| Compound | Space group | Theory | Result |
|---|---|---|---|
| Pb2GeF6 | P31m, No. 157 | DFT-HSE06 | theoretical minimum direct band gap 3.68 eV |
| U2ScB6C3 | P6/mmm, No. 191 | DFT-r2SCAN | maximum local moment m_max 1.56 μB; μ_0M_s 0.00 T; unsigned degree of spin polarisation at E_F 0.0 %; min(E_non-FM) − E_FM -33 meV per magnetic atom |